| Compound | Case | Theory | Remark | Result |
|---|---|---|---|---|
| H-covered Si(110) surface, apart from the reacting sites | reaction SiHCl3(g) → SiHCl2* + Cl* (dissociative adsorption) at two top atoms that face each other across a trough (bare Si and bare Si), cell cross-section 1.25 nm² parallel to the surface | transition-state theory on HSE06-D3(BJ)//r2SCAN+rVV10 | r2SCAN+rVV10 missed its lab check on barriers | common logarithm of the barrier-crossing frequency per free site, in s⁻¹, from the gas at 1 Torr and 400 °C 2.0; common logarithm of the barrier-crossing frequency per free site, in s⁻¹, from the gas at 1 Torr and 600 °C 1.9; common logarithm of the barrier-crossing frequency per free site, in s⁻¹, from the gas at 1 Torr and 800 °C 1.9; common logarithm of the barrier-crossing frequency per free site, in s⁻¹, from the gas at 1 Torr and 1000 °C 1.9; log10 k (s⁻¹) for barrier crossing from the adsorbed state, 400 °C 9.9; log10 k (s⁻¹) for barrier crossing from the adsorbed state, 600 °C 10.4 |
| indium gallium oxide (amorphous, 1 In per 1 Ga) | O atom (neighbours In at 2.02 Å (which has 5 O), In at 2.08 Å (6 O), In at 2.09 Å (5 O)), quenched structure 6, no defects, broadening of 1 eV, energy axis shifted so the ZnO peak matches experiment | r2SCAN with half a core hole | not checked against measurements; a learned potential made the glass | cross section at the 1st of 2 maxima in the O K-edge NEXAFS spectrum 1.16 Mb; O K-edge XANES peak height (absolute cross section, 2nd of 2 peaks) 0.98 Mb |